With r²SCAN+rVV10, we obtain for TlCrSe2 in P-3m1 (remark: the magnetic order is undecided) a largest atomic moment of 2.96 μB, a magnetisation of 0.00 T, a size of the spin polarisation at Fermi level of 0.0 % and a lead of parallel spins over the best other order of -1 meV per magnetic atom.

Calculations on CrLi2O3 in C2/m with HSE06 yield a largest atomic moment of 1.65 μB, a magnetisation of 0.00 T and a lead of parallel spins over the best other order of -7 meV per magnetic atom.

Calculations on Ba2N3 in P-1 with r²SCAN+rVV10 yield a largest atomic moment of 0.10 μB, a magnetisation of 0.02 T, a size of the spin polarisation at Fermi level of 11 % and a lead of parallel spins over the best other order of 23 meV per magnetic atom.

Calculations on CrF4Li5Ni2O4 in C2/m with r²SCAN+U yield a largest atomic moment of 2.49 μB, a magnetisation of 0.00 T and a lead of parallel spins over the best other order of -4 meV per magnetic atom.